First-principles data

r²SCAN+rVV10 run on bare ruthenium(0001), reaction HfCp(NMe2)3 → Hf(C5H5)(NMe2)2* + NMe2* (HfCp(NMe2)3 = (cyclopentadienyl)tris(dimethylamido)hafnium) at a full inhibitor layer of 1,2,4-triazole (bound by triazole → C2H3N3*; 3.8 per nm²), less one molecule per cell,, 1.57 nm² of surface per supercell (remark: not checked against measurements; an unconfirmed saddle) finished: transition-state energy (relative to the separated reactants) = -0.45 eV, activation barrier (from the adsorbed state) = 0.89 eV, shift of the transition-state energy by the inhibitor (inhibited less uninhibited surface, each at its best site) = 2.04 eV
r²SCAN ΔSCF run on amorphous InGaZnO4 (cooled at 3 K/ps), O atom (neighbours Zn at 1.85 Å (which has 4 O), Ga at 1.91 Å (5 O), In at 2.21 Å (6 O); 2.18 Å from the defect) at an O vacancy holding one H (charge +1; as H on metal; the missing O was bonded to 1 In, 1 Ga and 2 Zn; nearest metals Ga at 1.9 Å, Zn at 2.1 Å, Zn at 2.5 Å, In at 2.6 Å and Ga at 3.5 Å) (remark: not checked against measurements; a learned potential made the glass; without the cell's charged background, about 0.2 eV higher per unit of positive charge) finished: core-level O 1s binding-energy shift (relative to its element's mean in the defect-free film) = -0.64 eV
HSE06 ΔSCF on r²SCAN geometries run on amorphous In-Zn oxide (In:Zn = 1:3), Zn atom (with a share of the trapped electrons; neighbours O at 1.98, 2.06 and 2.07 Å; nearest metal Zn at 2.61 Å; 1.7 Å from the defect) at an O vacancy (charge 0; the missing O was bonded to 1 In and 3 Zn; nearest metals Zn at 1.7 Å, Zn at 1.8 Å, In at 2.0 Å, Zn at 2.4 Å and In at 3.3 Å) (remark: not checked against measurements; a learned potential made the glass) finished: core-level Zn 2p binding-energy shift (relative to its element's mean in the defect-free film) = 0.16 eV
transition-state theory on r²SCAN+rVV10 run on hydroxyl-terminated α-Al₂O₃(0001), 15.3 bridging OH per nm², reaction O-H* + SiCl4 → O-SiCl3* + HCl (first ligand exchange), slab model with a 1.37 nm² lateral cell (remark: this method missed its lab check on barriers) finished: log10 of the rate constant of crossing the barrier in s⁻¹ (from the adsorbed state, 300 °C) = 5.0, log10 of the rate constant of crossing the barrier in s⁻¹ (from the adsorbed state, 400 °C) = 6.0
r²SCAN on HSE06 geometries run on 4H-SiC (space group P63mc), Cl on C's site next to a vacancy of Si, 4H polytype, charge +1, spin 1, on the hexagonal site of Si and the quasi-cubic site of C, about Cs symmetry, nucleus: Si with 4 C at 1.83 to 1.91 Å, 3.18 Å from the atom with the most spin, mean of 2 alike (remark: the isotropic part lacks core polarization) finished: isotropic ²⁹Si hyperfine coupling a = 9.58 MHz, axial ²⁹Si hyperfine coupling b (A∥ = a + 2b) = -0.22 MHz
RPBE//rev-vdW-DF2 run on TiBr₄ adspecies on the Si termination of C54 TiSi₂(111) (remark: the same calculation in rev-vdW-DF2 missed its lab check; some starts fell apart, so it may be short-lived) finished: adsorption energy (negative if bound) = 0.54 eV, formation energy (against Ti(s), HBr(g) and H2(g)) = -4.22 eV
rev-vdW-DF2 run on O–N bond scission in adsorbed NO on Mo(110) with an O precoverage of 10.7 × 10^14 cm⁻², slab area 1.12 × 10⁻¹⁴ cm² per cell (remark: not checked against measurements; the layer rearranges into a higher form than its reference, and a lower one may exist; the layer has a lower arrangement that the search missed) finished: reaction energy (each species adsorbed separately) = -3.18 eV
ωB97X-D3(BJ) run on gaseous SiF2(NHMe)⁻, singlet, anion of: difluoro(methylamido)silicon finished: shortest Si-F distance (center to ligand) = 1.686 Å, longest Si-F distance (center to ligand) = 1.697 Å, Si-N distance = 1.790 Å, F-Si-F angle = 95 degrees, smallest F-Si-N angle = 97 degrees, largest F-Si-N angle = 100 degrees
r²SCAN run on ZrAl (space group Cmcm), interstitial aluminum (remark: not checked against measurements) finished: migration volume (along a) = -1.7 Å³, Vineyard attempt frequency (along a) = 23 THz, magnitude of the saddle's imaginary frequency (along a) = 1.6 THz
HSE06 on r²SCAN geometries run on a-GaZnO (Ga:Zn = 1:2), O atom (bonded to 2 Ga and 1 Zn at 1.81 to 1.98 Å), defect-free, melt-quenched sample 2 (remark: such values missed their lab check; a learned potential made the glass) finished: quadrupole coupling C_Q of ¹⁷O = 5.59 MHz
PBEsol + Boltzmann transport run on fcc Rh(111) roughened by a half-monolayer strip of its own atoms between two straight steps, terraces ~14.0 Å wide, 75 Å² lateral cell (remark: the same calculation in r2SCAN missed its lab check) finished: diffuseness 1 - p of electron scattering (share of drift momentum lost, 0 if specular) = 0.808, added resistivity times thickness per surface of a thick film (averaged over current directions) = 4.22 μΩ cm nm, added resistivity times thickness per surface of a thick film (current along [10-1], parallel to the steps) = 3.69 μΩ cm nm, added resistivity times thickness per surface of a thick film (current along [1-21], across the steps) = 4.76 μΩ cm nm
HSE06 run on In,Ta-codoped polar orthorhombic ZrO₂ (Pca2₁) with 3.12% In and 3.12% Ta on the cation sites, σ = 0, single SQS configuration, Zr₃₀InTaO₆₄ (remark: not checked against measurements) finished: computed band gap (counting any defect levels) = 5.3 eV
harmonic transition-state theory on optB88-vdW//rev-vdW-DF2 run on ZnCl* dissociation to Zn* and Cl* on the Ir(111) surface (remark: the same calculation in rev-vdW-DF2 missed its lab check on barriers) finished: log10 of the forward rate constant in s⁻¹ (200 °C) = 6.7, log10 of the forward rate constant in s⁻¹ (300 °C) = 7.6, log10 of the forward rate constant in s⁻¹ (400 °C) = 8.3, log10 of the backward rate constant in s⁻¹ (300 °C, per site at unit coverages) = 11.0
ωB97M-V//ωB97X-D3(BJ) run on gaseous CoO(OH), name: hydroxooxocobalt (remark: not checked against measurements; a ground state's spin is unsure; spin-contaminated) finished: adiabatic ionization energy = 10.45 eV
harmonic transition-state theory on RPBE//rev-vdW-DF2 run on H atom transfer from adsorbed CHCHCC to the Al-terminated Al₃Ta(110) surface, leaving CHCCC* (remark: the surface itself rearranges) finished: log10 of the forward rate constant in s⁻¹ (200 °C) = -9.4, log10 of the forward rate constant in s⁻¹ (300 °C) = -5.5, log10 of the forward rate constant in s⁻¹ (400 °C) = -2.7, log10 of the backward rate constant in s⁻¹ (300 °C, per site at unit coverages) = 6.1
PBEsol on HSE06 geometries run on monoclinic HfO₂, lanthanum-on-hafnium substitution, charge +1, spin 1, about C1 symmetry, nucleus: Hf with 7 O at 2.04 to 2.18 Å, 2.04 Å from the atom with the most spin (remark: a lower, rearranged state exists) finished: net spin on the atom (in its Voronoi cell) = -0.014 electrons
r²SCAN+rVV10 run on WOCl4 adsorbed on bare W(110), coverage 0.88 per nm², reacted: split into WOCl (on W) and 3 × Cl (on W), 3 W-Cl bonds opened (remark: this method missed its lab check; other products may be lower) finished: reactive adsorption energy from the gas (negative if exothermic) = -7.85 eV
PBEsol + Boltzmann transport with a constant mean free path run on Pt₅AgP (space group P4/mmm), after r2SCAN structural relaxation (remark: the same calculation in r2SCAN missed its lab check; the lattice has imaginary phonons at 295 K in one or more functionals; the mean Hall coefficient's sign depends on the scattering that is assumed) finished: ordinary weak-field Hall coefficient at 295 K (negative if electron-like) (field along a) = 1.41 ×10⁻¹⁰ m³/C, ordinary weak-field Hall coefficient at 295 K (negative if electron-like) (field along c) = 0.981 ×10⁻¹⁰ m³/C, ordinary weak-field Hall coefficient at 295 K (negative if electron-like) (averaged over directions) = 1.27 ×10⁻¹⁰ m³/C
r²SCAN+rVV10 run on c-ZrO₂ (111) slab in vacuum (Fm-3m, 3 cation layers), clean surface, symmetry-constrained (remark: the same calculation in HSE06 missed its lab check; keeps its phase only while its symmetry is held; the k-mesh can miss a band edge) finished: ionisation energy (from the bulk band edge, mean of both faces) = 7.14 eV
DD-PBE0 on HSE06 geometries run on Si, ruthenium in an interstitial position, charge -1, spin 1/2, about D2d symmetry, nucleus: Si with 4 Si at 2.36 Å, 6.09 Å from the atom with the most spin, mean of 8 alike finished: net spin on the atom (in its Voronoi cell) = 0.001 electrons
PBE0-D3(BJ) on r²SCAN+rVV10 geometries run on non-crystalline Si₃N₄, reaction Si-N + H2S → Si-SH + H-N of one molecule with one Si-N bond, for one 1.78 Å Si–N bond chosen for its low-energy transition state, attacked Si coordinated by 4 N, leaving N by 3 Si, Si–N–Si angles 116° and 125° to that bond (remark: a learned potential made the glass; the molecule splits at another bond first; the attacked bond doesn't fully break) finished: computed gap of the cell at Γ (in the product) = 4.90 eV
a collision-limit estimate on r²SCAN-D4//PBE0-D3(BJ) run on gas-phase reaction B(NCO)3 → B(NCO)2 + NCO (remark: not checked against measurements) finished: log10 of an upper bound on the high-pressure rate constant in s⁻¹ (200 °C) = -38.5, log10 of an upper bound on the high-pressure rate constant in s⁻¹ (300 °C) = -28.4, log10 of an upper bound on the high-pressure rate constant in s⁻¹ (400 °C) = -21.3
HSE06 at r²SCAN's lattice run on anatase TiO2 (space group I41/amd), Al on Ti's site next to interstitial H, charge 0, C1 symmetry, local vibrational mode: the 2nd highest of 2, a bend or wag of H across its bond to O finished: harmonic wavenumber = 984 cm-1
harmonic transition-state theory on RPBE//rev-vdW-DF2 run on decomposition SiHF₂* → SiHF* + F* over Ni-terminated δ-Ni₂Si(100), indexed with b < a < c finished: log10 of the forward rate constant in s⁻¹ (200 °C) = 0.2, log10 of the forward rate constant in s⁻¹ (300 °C) = 2.4, log10 of the forward rate constant in s⁻¹ (400 °C) = 3.9, log10 of the backward rate constant in s⁻¹ (300 °C, per site at unit coverages) = 8.9